With HISS, we obtain for near-interface oxygen vacancy in a-Al2O3/a-InGaZn4O7 (mixed Al/In coordination (2 Al, 1 In), 0.4 Å inside a-Al2O3 from interface 2, EF at the top of the a-InGaZn4O7 valence band, μ set by molecular O2) (remark: one site in one model; a nearby site is lower; a lower state of another sort isn't counted; includes a wider rearrangement of the stack; not converged with the cell's size; an unsure charge correction; a lower structure may be missing; not checked against measurements) an E_f (q = +2) of -1.75 eV.